Simulation summary

Task: estimate the HSE06 hybrid DFT result for SrNiSeO6 in P312.
Answer: cell volume per atom 12.2 Å^3/atom